DFT results

- GeSi7 (space group Pmma): the study of doping limits (r²SCAN, against HSE06's band edges) n-type doping limit below the conduction band minimum -1.08 eV
- Ta2PbN2Cl6 (space group C2/m): the study of doping limits (r²SCAN+rVV10, against HSE06's band edges) n-type doping limit below the conduction band minimum 0.70 eV
- rock-salt BaTe (space group Fm-3m): the study of doping limits (r²SCAN+rVV10, against HSE06's band edges) n-type doping limit below the conduction band minimum -1.39 eV, E_pin(p-type) − E_VBM -0.41 eV
- Na5Au3Hf4O12 (sodium gold hafnium oxide) (space group P-62m): the study of doping limits (r²SCAN, against HSE06's band edges) n-type doping limit below the conduction band minimum 2.74 eV
- NbLiSeS (space group R3m): the study of doping limits (r²SCAN+rVV10, against HSE06's band edges) n-type doping limit below the conduction band minimum 0.62 eV, E_pin(p-type) − E_VBM -1.19 eV
- BiB3S6 (space group P6_3/m): the study of doping limits (r²SCAN, against HSE06's band edges) n-type doping limit below the conduction band minimum 1.03 eV
- B3AsP2 (space group Cc): the study of doping limits (r²SCAN+rVV10, against HSE06's band edges) n-type doping limit below the conduction band minimum -0.42 eV, E_pin(p-type) − E_VBM -0.89 eV
- ZnCa2Ba6Se3O18 (space group P-3m1): the study of doping limits (r²SCAN, against HSE06's band edges) n-type doping limit below the conduction band minimum 0.73 eV
- LaSbI6 (space group P1): the study of doping limits (r²SCAN+rVV10, against HSE06's band edges) n-type doping limit below the conduction band minimum 0.86 eV
- B9C2N9 (space group Pm): the study of doping limits (r²SCAN+rVV10, against HSE06's band edges) n-type doping limit below the conduction band minimum -0.45 eV
- Sb2Se3 (space group P2_1/c): the study of doping limits (r²SCAN+rVV10, against HSE06's band edges) n-type doping limit below the conduction band minimum 0.11 eV
- SrAgCuGeS4 (space group I-4): the study of doping limits (r²SCAN, against HSE06's band edges) n-type doping limit below the conduction band minimum 1.33 eV
- BaAu2O4 (barium gold oxide) (space group I4_1/a): the study of doping limits (r²SCAN, against HSE06's band edges) n-type doping limit below the conduction band minimum -0.36 eV
- Zn2GeSiAs4 (space group I-4): the study of doping limits (r²SCAN, against HSE06's band edges) n-type doping limit below the conduction band minimum 0.30 eV, E_pin(p-type) − E_VBM -0.31 eV
- MgZnSe2 (space group Pmn21): the study of doping limits (r²SCAN+rVV10, against HSE06's band edges) n-type doping limit below the conduction band minimum -0.05 eV, E_pin(p-type) − E_VBM -0.05 eV
- In5As2PSe3 (space group Pmm2): the study of doping limits (r²SCAN, against HSE06's band edges) n-type doping limit below the conduction band minimum -0.48 eV
- B1 SrS: the study of doping limits (r²SCAN+rVV10, against HSE06's band edges) n-type doping limit below the conduction band minimum -1.50 eV, E_pin(p-type) − E_VBM -0.48 eV
- AuInO2 (gold indium oxide) (space group R-3m): the study of doping limits (r²SCAN+rVV10, against HSE06's band edges) n-type doping limit below the conduction band minimum -0.21 eV
- InGaTe2 (indium gallium telluride) (space group Cm): the study of doping limits (r²SCAN+rVV10, against HSE06's band edges) n-type doping limit below the conduction band minimum -0.04 eV, E_pin(p-type) − E_VBM -0.12 eV
- GeAs2Te4 (space group R-3m): the study of doping limits (r²SCAN+rVV10, against HSE06's band edges) n-type doping limit below the conduction band minimum 0.50 eV, E_pin(p-type) − E_VBM -0.12 eV
- OsMg15Br6Cl26 (space group C2/m): the study of doping limits (r²SCAN+rVV10, against HSE06's band edges) n-type doping limit below the conduction band minimum 3.61 eV, E_pin(p-type) − E_VBM -1.34 eV
- orthorhombic NaTaO3 (space group Pnma): the study of doping limits (r²SCAN, against HSE06's band edges) n-type doping limit below the conduction band minimum -0.64 eV
- K2TaVN4 (space group Pbca): the study of doping limits (r²SCAN, against HSE06's band edges) n-type doping limit below the conduction band minimum -0.76 eV
- HgTeO3 (space group P-1): the study of doping limits (r²SCAN, against HSE06's band edges) n-type doping limit below the conduction band minimum 0.95 eV